Calculated properties

LDA gives NiCo₂Lu (No. 123) a magnetization M of 0.62 μB per atom.

OFR2 predicts that Ru₃Nb₂ (No. 139) has a calculated electronic band gap of 0.00 eV. Experiment gives Ru3Nb2 (phase not stated) a band gap of 0 eV (a metal, no gap).

HSE06 predicts that Na₄AgCl₅ (No. 71) has an atomic volume of 22.5 A^3/atom.

TM predicts that ZnFe₂Si (No. 123) has a DOS near EF (about ±0.2 eV) of 0.868 states/eV per atom, an average Fermi velocity of 2.867 10⁵ m/s, a spin polarisation near the Fermi level of -68.44 % and a largest on-site spin moment of 0.717 Bohr magnetons.

r2SCAN gives GaFe₄Ti₃ (No. 123) ((001) biaxial strain, ε = +4.5%) an out-of-plane strain ε⊥ for the (001) orientation of -2.249 %.

r²SCAN+D3(BJ) gives TaZrSe₂Te₂ (No. 164) (under 2 GPa) a relative volume change of -5.006 %.

RS-DDH gives CdPb₂Cl₆ (No. 162) a calculated minimum direct energy gap of 4.883 eV.

HSE06 gives corundum-type In₂O₃ (under +2.25% shear between [11̄00] and [112̄0]) a conduction-band effective mass of 0.21 m0. Experimentally, unstrained In2O3 (Ia-3) has an electron mass of 0.3 m_e (crystalline).